{"formula": "clean Ge(3 ML)/Si(001)-(2×1)", "case": "reaction PH3(g) → PH2* + H* (dissociative adsorption) at the two atoms of one dimer (bare Ge and bare Ge), A = 2.36 nm² per surface cell", "xc": "transition-state theory on rev-vdW-DF2//r²SCAN+rVV10", "remark": "r2SCAN+rVV10 missed its lab check on barriers", "lg(k/s⁻¹), adsorbed state → TS, at 800 °C": 8.2, "lg(k/s⁻¹), adsorbed state → TS, at 1000 °C": 8.9}
{"formula": "α-cristobalite SiO2(101) with 4.9 single silanols per nm²", "case": "reaction O-Zr(C5H5)(NMe2)2* + H2O + H2O → O-Zr(C5H5)(NMe2)(OH)* + HNMe2 + H2O (co-reactant's ligand exchange; following O-H* + ZrCp(NMe2)3 → O-Zr(C5H5)(NMe2)2* + HNMe2; the grafted Zr is bonded to one O of the surface), 1.63 nm² cell", "xc": "transition-state theory on ωB97M-V//r²SCAN+rVV10 with a CCSD(T) cluster correction", "remark": "r2SCAN+rVV10 missed its lab check on barriers; a higher saddle may lie on the way; the products lie above the transition state", "lg(k/s⁻¹), adsorbed state → TS, at 100 °C": 5.2, "lg(k/s⁻¹), adsorbed state → TS, at 200 °C": 6.9, "lg(k/s⁻¹), adsorbed state → TS, at 300 °C": 8.0, "lg(k/s⁻¹), adsorbed state → TS, at 400 °C": 8.8}
{"formula": "bilayer-stepped 4H-SiC(000-1), otherwise H-saturated", "case": "reaction SiCl2(g) → SiCl2* (addition to dangling bonds; the Si atom bridges the two sites) at an atom of a step's edge and the lower terrace's nearest (bare Si and bare C), A = 2.62 nm² per surface cell", "xc": "transition-state theory on RPBE//r²SCAN+rVV10", "remark": "r2SCAN+rVV10 missed its lab check on barriers; a barrierless path may exist", "lg(k/s⁻¹), adsorbed state → TS, at 1350 °C": 12.6, "lg(k/s⁻¹), adsorbed state → TS, at 1600 °C": 12.6}
{"formula": "chlorine-covered silicon (001)-2×1 surface containing rebonded SB steps", "case": "reaction Si2H6(g) + Cl* → SiH3* + SiH3Cl(g) (exchange with a surface group; the two bonds swap partners) at a surface Si atom that is rebonded to a step, A = 4.73 nm² per surface cell", "xc": "transition-state theory on HSE06-D3(BJ)//r²SCAN+rVV10 with a CCSD(T) cluster correction", "remark": "not checked against measurements", "lg(k/s⁻¹), adsorbed state → TS, at 800 °C": 0.2, "lg(k/s⁻¹), adsorbed state → TS, at 1000 °C": 2.0}
{"formula": "hydroxylated hexagonal La2O3(0001), with 10.0 OH per nm²", "case": "etch step *La + *OH + HBr(g) → *La-Br + H2O(g) (HBr turning OH into H2O), surface area of 1.20 nm² per cell", "xc": "transition-state theory on HSE06-D3(BJ)//r²SCAN+rVV10", "remark": "not checked against measurements; a higher saddle may lie on the way; a lower path may exist; the products lie above the transition state; the saddle covers only a later part of the step; the saddle may be that of another motion; the surface has many forms, and lower ones may exist; the surface is metastable, as it has a lower form", "log k (k in s⁻¹) for barrier crossing from the initial state at 25 °C": 0.8, "log k (k in s⁻¹) for barrier crossing from the initial state at 250 °C": 6.0, "log k (k in s⁻¹) for barrier crossing from the initial state at 600 °C": 8.9}
{"formula": "(0001) surface of β-Si3N4 covered by 6.0 NH2 and 6.0 NH per nm²", "case": "reaction N-H* + N-Hf(NH2)3* → (N)2Hf(NH2)2* + NH3 (condensation; following N-H* + HfCl4 → N-HfCl3* + HCl and then N-HfCl3* + NH3 → N-HfCl2(NH2)* + HCl and then N-HfCl2(NH2)* + NH3 → N-HfCl(NH2)2* + HCl and then N-HfCl(NH2)2* + NH3 → N-Hf(NH2)3* + HCl; the grafted Hf is bonded to one N and two NH2 of the surface), A = 1.50 nm² per surface cell", "xc": "transition-state theory on ωB97M-V//r²SCAN+rVV10", "remark": "not checked against measurements", "log10[k(100 °C)/s⁻¹]": 9.6, "log10[k(200 °C)/s⁻¹]": 10.3, "log10[k(300 °C)/s⁻¹]": 10.8, "log10[k(400 °C)/s⁻¹]": 11.1}
{"formula": "clean Si(001)-(2×1) under +1.5% biaxial strain", "case": "reaction Ga (second layer) + Si (top layer) → Ga (top layer) + Si (second layer) (direct exchange between the top two layers; the two bonded atoms swap places directly, with no adatom or vacancy to help), A = 2.44 nm² per surface cell", "xc": "transition-state theory on r²SCAN+rVV10", "remark": "not checked against measurements; a bare dimer is flat rather than buckled in some state; on this stretched face a flat dimer may be lower", "log10[k(400 °C)/s⁻¹]": 2.1, "log10[k(600 °C)/s⁻¹]": 4.7, "log10[k(800 °C)/s⁻¹]": 6.3, "log10[k(1000 °C)/s⁻¹]": 7.5}
{"formula": "hydroxylated α-Al2O3(0001), with 15.3 bridging OH per nm²", "case": "reaction O-H* + O-GaEt2* → (O)2GaEt* + C2H6 (later ligand exchange; following O-H* + GaEt3 → O-GaEt2* + C2H6; the grafted Ga is bonded to one O and one OH of the surface), 1.37 nm² cell", "xc": "transition-state theory on r²SCAN+rVV10", "remark": "this method missed its lab check on barriers", "log10[k(100 °C)/s⁻¹]": -0.2, "log10[k(200 °C)/s⁻¹]": 2.5, "log10[k(300 °C)/s⁻¹]": 4.3, "log10[k(400 °C)/s⁻¹]": 5.5}
{"formula": "clean GaP (110) facet", "case": "reaction Te (adatom) + P (top layer) → Te (top layer) + P (adatom) (an adatom's exchange into the top layer), A = 1.25 nm² per surface cell", "xc": "transition-state theory on r²SCAN+rVV10", "remark": "not checked against measurements; a lower path may exist", "log10[k(400 °C)/s⁻¹]": -1.5, "log10[k(550 °C)/s⁻¹]": 1.1, "log10[k(700 °C)/s⁻¹]": 3.0}
{"formula": "fluorinated m-HfO2(-111), F areal density 18.3 × 10¹⁴ cm⁻²", "case": "ligand transfer F* + AlCl(CH3)2 → Cl* + AlF(CH3)2, which hands Cl to a top Hf atom (originally bonded to 5 F and 3 O), surface area of 1.31 nm² per cell", "xc": "transition-state theory on ωB97M-V//r²SCAN+rVV10", "remark": "r2SCAN+rVV10 missed its lab check on barriers; a lower path may exist; the products lie above the transition state; the starting site has a lower form; the surface is metastable, as it has a lower form", "log10 of the rate coefficient in s⁻¹ for crossing the activation barrier from the adsorbed state, 150 °C": 4.0, "log10 of the rate coefficient in s⁻¹ for crossing the activation barrier from the adsorbed state, 250 °C": 5.6, "log10 of the rate coefficient in s⁻¹ for crossing the activation barrier from the adsorbed state, 350 °C": 6.7}
{"formula": "RuAl(110) with 1.0 Cl per nm² on its terrace", "case": "etch step *AlCl + *Cl → AlCl2(g) (the Al is an adatom, and takes Cl from the terrace), 1.00 nm² cell", "xc": "transition-state theory on RPBE//r²SCAN+rVV10", "remark": "not checked against measurements; a higher saddle may lie on the way; its electronic state is in doubt; r2SCAN+rVV10's magnetism here may be an artefact; the products lie above the transition state", "lg(k/s⁻¹) for passage over the barrier at 25 °C": 2.5, "lg(k/s⁻¹) for passage over the barrier at 250 °C": 6.8, "lg(k/s⁻¹) for passage over the barrier at 600 °C": 9.0}
{"formula": "Cu(111) with a terrace Br coverage of 1.1 nm⁻²", "case": "etch step *CuBr + *Br → CuBr2(g) (the Cu is an adatom, and takes Br from the terrace), surface area of 0.88 nm² per cell", "xc": "transition-state theory on rev-vdW-DF2//r²SCAN+rVV10", "remark": "not checked against measurements; a higher saddle may lie on the way; the products lie above the transition state", "lg(k/s⁻¹) for passage over the barrier at 25 °C": 10.8, "lg(k/s⁻¹) for passage over the barrier at 250 °C": 11.5, "lg(k/s⁻¹) for passage over the barrier at 600 °C": 11.9}
{"formula": "Au(111) with 5.2 Cl per nm² on its terrace", "case": "etch step *AuCl2 + *Cl → AuCl3(g) (the Au is an adatom, and takes Cl from the terrace), 1.16 nm² cell", "xc": "transition-state theory on RPBE//r²SCAN+rVV10", "remark": "not checked against measurements; the products lie above the transition state; the saddle may be that of another motion", "lg(k/s⁻¹) for passage over the barrier at 25 °C": 2.8, "lg(k/s⁻¹) for passage over the barrier at 250 °C": 6.9, "lg(k/s⁻¹) for passage over the barrier at 600 °C": 9.2}
{"formula": "clean Si(001)-(2×1) with a top layer of Ge", "case": "reaction Sb (adatom) + Ge (top layer) → Sb (top layer) + Ge (adatom) (an adatom's exchange into the top layer), A = 2.36 nm² per surface cell", "xc": "transition-state theory on RPBE//r²SCAN+rVV10", "remark": "not checked against measurements", "log10[k(400 °C)/s⁻¹]": 7.3, "log10[k(600 °C)/s⁻¹]": 8.6, "log10[k(800 °C)/s⁻¹]": 9.4, "log10[k(1000 °C)/s⁻¹]": 10.0}
{"formula": "otherwise H-covered Ge(001) with a (2×1) reconstruction", "case": "reaction AsH2C(CH3)3(g) → AsHC(CH3)3* + H* (dissociative adsorption) at the two atoms of one dimer (bare Ge and bare Ge), A = 2.56 nm² per surface cell", "xc": "transition-state theory on RPBE//r²SCAN+rVV10", "remark": "r2SCAN+rVV10 missed its lab check on barriers", "lg(k/s⁻¹), adsorbed state → TS, at 300 °C": 8.7}
{"formula": "Mo(110), with half a layer of O in threefold hollows (2×1)", "case": "reaction N2H4 → NHNH2* + H* (dissociative adsorption), 1.12 nm² cell", "xc": "transition-state theory on r²SCAN+rVV10", "remark": "this method missed its lab check on barriers", "lg(k/s⁻¹), adsorbed state → TS, at 100 °C": 6.3, "lg(k/s⁻¹), adsorbed state → TS, at 200 °C": 7.7, "lg(k/s⁻¹), adsorbed state → TS, at 300 °C": 8.6, "lg(k/s⁻¹), adsorbed state → TS, at 400 °C": 9.3}